{"formula": "Sr3IrCu", "sg": "Pmmn", "case": "193Ir Mössbauer spectrum", "xc": "r²SCAN", "δIS (Ir, rel. to Ir metal) [mm/s]": 1.91}